Simulation summary

ZnPt2CaSi (P4/nmm)
functional: r²SCAN
lattice constant a: 4.130 Å
lattice constant c: 10.46 Å

CdMgSTe (11-20) surface (R3m), d_slab = 10.8 Å
functional: HSE
mean distance to the nearest neighbour: 2.539 Å
distance between the film's outermost nuclei: 9.655 Å
shortest distance between two atoms: 2.359 Å

PtSnTe2S2 (P-1)
functional: r2SCAN+rVV10
onset of strong absorption (10 per μm): 1.227 eV
reflectance at 589 nm: 44.75 %
refractive index at 589 nm: 3.832
extinction coefficient at 589 nm: 2.097
refractive index at 193 nm: 1.622
extinction coefficient at 193 nm: 2.110

ZrSe2 (P4/nmm), Bi substituting for Se (8-fold site), 1 in 16
functional: GGA-PBEsol
density of states within about 0.4 eV of the Fermi level: 0.561 states/eV per atom

AuSr6N (C2/m), C on the N site, 1 out of 4
functional: r2SCAN+D4+SOC
density of states within about 0.4 eV of the Fermi level: 0.752 states/eV per atom

Al3Zn (C2/m), In on the Zn site, 1 out of 9
functional: r²SCAN
lattice constant a: 4.904 Å
lattice constant b: 2.823 Å
lattice constant c: 9.313 Å
mean distance from the doped site to its 12 nearest neighbours: 2.886 Å
change in volume per atom: 1.857 %

stannite SnHgCu2Te4, Br on the Te site, 1 out of 16
functional: SOGGA
remark: doubtful: it includes the strain energy of another functional's geometry
substitution energy: -0.06 eV

SnWS4, Cr on the Sn site in a sheet, 1 out of 6
functional: PET-OMat-S (machine-learned potential)
substitution energy: -1.80 eV

Sn2Zr4CN (P-3m1), neutral missing Zr atom (next to 3 N), cell size N_atoms = 32
functional: r²SCAN
density of states within about 0.4 eV of the Fermi level: 0.391 states/eV per atom

Ni3Pt (11-20) surface (R-3m), d_slab = 5.2 Å
functional: DFT-LDA
remark: doubtful: it includes the strain energy of another functional's geometry
surface energy: 2.98 J/m2

AuNi2Pt3 (P4/mmm)
functional: MACE-MPA-0 (machine-learned potential)
energy of formation: -0.04 eV/atom

Ti8Si2C3N (Cm)
functional: GGA-PBEsol
volume: 12.3 Å³/atom